Calculated properties

Formula, Symmetry, System, Functional, Surface energy [J/m²]
Ge2 Ni3 Zr1(10-10) surface, #194, 3.4 Å film, DFT-PBEsol, 1.92